Calculated properties

Calculations on TiCoAl (space group P-62m, hexagonal) with SevenNet-l3i5 (machine-learned potential) yield a lowest optical phonon at the zone centre (negative if imaginary) of 89.10 cm⁻¹.
Calculations on HfO2 (space group Fm-3m) (on the lattice of AmO2) with r²SCAN yield a lowest optical phonon at the zone centre (negative if imaginary) of -128.0 cm⁻¹.